DFT results

At the harmonic transition-state theory on r2SCAN+rVV10//rev-vdW-DF2 level, the reaction CH3CH(CH3)OH* → CH3C(CH3)OH* + H* on Ru(0001) precovered with 2.0 CH2CHCHCH2 per nm² (1.02 nm² cell) (remark: the same calculation in rev-vdW-DF2 missed its lab check on clean surfaces' barriers; any barrier to entering the layer is left out; may be too fast, as any rise to the separated fragments isn't counted) shows a decadic logarithm of the reactive sticking coefficient at 300 °C in the absence of blocking by the layer of -4.0. According to harmonic transition-state theory on RPBE//rev-vdW-DF2, the reaction Ir(MeCp)(chd)* → Ir(cyclo[C(CH2)CHCHCHCH])(chd)* + H* on Ir(111) precovered with 5.6 CO per nm² (1.61 nm² cell, chd: 1,3-cyclohexadiene) (remark: any barrier to entering the layer is left out; may be too fast, as any rise to the separated fragments isn't counted) has a decadic logarithm of the reactive sticking coefficient at 300 °C in the absence of blocking by the layer of -21.0. At the harmonic transition-state theory on optB88-vdW//rev-vdW-DF2 level, the reaction HCOOH* → COOH* + H* on Rh(211) precovered with 1.7 acac per nm² (1.78 nm² cell, acac: acetylacetonate) (remark: the same calculation in rev-vdW-DF2 missed its lab check on clean surfaces' barriers; any barrier to entering the layer is left out; no saddle, as the path falls straight to the products) shows a decadic logarithm of the reactive sticking coefficient at 300 °C in the absence of blocking by the layer of 0.0. At the harmonic transition-state theory on RPBE//rev-vdW-DF2 level, the reaction MoCp(CO)2(NO)* → MoCp(CO)2* + NO* on Mo(321) precovered with 1.8 (Cp) per nm² (surface cell area 1.67 nm²) (remark: the saddle has no imaginary mode on a rigid slab; may be too fast, as any rise to the separated fragments isn't counted) shows a decadic logarithm of the reactive sticking coefficient at 300 °C in the absence of blocking by the layer of 0.0.